Calculated properties

* MoP (P-6m2), free-standing 2.39 nm thick (0001) film, 15 atomic layers, both faces Mo-terminated, 300 K, current along [1-100]: PBEsol + non-self-consistent spin-orbit coupling on rescaled r2SCAN geometries (remark: not checked against measurements) Sharvin conductance per width G_Sh/W at a Fermi-level offset of -0.2 eV 19.4 G₀/nm, Sharvin conductance per width G_Sh/W at a Fermi-level offset of -0.1 eV 19.3 G₀/nm, Sharvin conductance per width G_Sh/W at a Fermi-level offset of +0.1 eV 18.2 G₀/nm, Sharvin conductance per width G_Sh/W at a Fermi-level offset of +0.2 eV 17.3 G₀/nm
* cubic ruthenium aluminide (Pm-3m, no. 221), suspended (111)-oriented film, 1.12 nm in thickness,, 13 atomic layers, both faces Al-terminated, 300 K, current along [10-1]: DFT-r2SCAN (remark: not checked against measurements) ballistic-limit G/W 10.8 G₀/nm, ballistic electrical conductance divided by cross-section area 0.745 ×10¹⁵ S/m², ballistic conductance per unit area relative to bulk 0.547, bulk-normalized conductivity (CRTA, same τ as bulk) 0.243